| Crystal | Space group | Method | Absorption of a small sphere in water (400 to 700 nm) [μm²/μm³] | Absorption of a small sphere in water (700 to 1350 nm) [μm²/μm³] |
|---|---|---|---|---|
| Ti2Hf3Ge3 | P6_3/mcm | r²SCAN | 13 | 5.0 |
| Ir2CaAs2 | P4/nmm | r²SCAN | 20 | 6.5 |
| Ga4PtRh | I4_1/amd | r²SCAN | 27 | 1.9 |
| YbHf2H7 | I4mm | r²SCAN | 22 | 7.7 |
| Pd2IrY5 | Pbam | r²SCAN | 21 | 5.9 |
| Ba3In2Ge4 | C2/m | r²SCAN | 13 | 8.1 |
| TbNiIn | P-62m | r²SCAN | 15 | 6.2 |
| MgZrPt6 | P4/mmm | r²SCAN | 8.3 | 3.9 |